DFT results

With RPBE + defect scattering theory, we obtain for hexagonal vanadium disilicide (VSi<sub>2</sub>) [P6<sub>2</sub>22] (remark: not checked against measurements; only the initial slope, as a whole at.% may add far less) an off-stoichiometry residual resistivity coefficient per at.% V excess, for V atoms occupying Si sites at low defect concentration of 57.2 μΩ-cm and a residual resistivity per at.% excess Si in the dilute limit, with V vacancies as the compensating defect of 98.5 μΩ-cm.